Computed values

* RhCuAs (F-43m): GGA-PBEsol mass per unit volume 8.904 g cm⁻³, average nearest-neighbor distance 2.445 angstrom, a-axis length 5.647 angstrom, mean Cu-site bond distance (CN = 4) 2.445 angstrom
* TiGe₂C₃ (No. 186): r²SCAN mass per unit volume 5.131 g cm⁻³, average nearest-neighbor distance 1.990 angstrom, a-axis length 3.257 angstrom, lattice parameter c 16.14 angstrom, mean Ge-site bond distance (CN = 4) 1.990 angstrom
* LaEr₂Al (No. 123): GGA-PBEsol mass per unit volume 7.447 g cm⁻³, average nearest-neighbor distance 3.195 angstrom, a-axis length 3.524 angstrom, lattice parameter c 8.986 angstrom, mean Al-site bond distance (CN = 12) 3.231 angstrom
* InSbS2 (P4/mmm): r²SCAN mass per unit volume 5.375 g cm⁻³, average nearest-neighbor distance 2.799 angstrom, a-axis length 4.074 angstrom, lattice parameter c 5.598 angstrom, mean S-site bond distance (CN = 6) 2.853 angstrom
* SiGeN₂O (No. 4): r²SCAN mass per unit volume 3.755 g cm⁻³, average nearest-neighbor distance 1.691 angstrom, a-axis length 5.355 angstrom, b 4.980 angstrom, lattice parameter c 5.372 angstrom, ∠(a, c) of the conventional cell 116.7 deg
* Ag₂AlGaO₄ (No. 164), 1/1 SL: r²SCAN mass per unit volume 6.787 g cm⁻³, average nearest-neighbor distance 1.995 angstrom, a-axis length 2.935 angstrom, lattice parameter c 12.35 angstrom, average distance between Al and its 6 nearest neighbours 1.937 angstrom, average distance between Ga and its 6 nearest neighbours 1.981 angstrom
* Be3ZnTe4 (P-43m): r²SCAN mass per unit volume 5.195 g cm⁻³, average nearest-neighbor distance 2.486 angstrom, a-axis length 5.776 angstrom, average distance between Zn and its 4 nearest neighbours 2.597 angstrom, average distance between Be and its 4 nearest neighbours 2.471 angstrom
* CsLaTe₂ (No. 166): GGA-PBEsol mass per unit volume 5.242 g cm⁻³, average nearest-neighbor distance 3.358 angstrom, a-axis length 4.689 angstrom, lattice parameter c 26.30 angstrom, mean Cs-site bond distance (CN = 6) 3.787 angstrom